Calculated properties

[LAK] SrSn4 (space group C2/c), antimony atom occupying a tin lattice site (11-fold site), sublattice concentration 1/24: DOS within ~0.4 eV of EF = 0.435 states/eV per atom
[HSE] AgCu2 (space group Fd-3m): DOS within ~0.4 eV of EF = 0.238 states/eV per atom
[r²SCAN] LaAu7Zn5 (space group C2), neutral oxygen interstitial, supercell size: 26 atoms: DOS within ~0.4 eV of EF = 0.300 states/eV per atom
[HSE] Ir6CoGa5 (space group Immm): DOS within ~0.4 eV of EF = 0.112 states/eV per atom, spin polarization near EF = 10.52 %, highest spin moment of any atom = 2.339 μB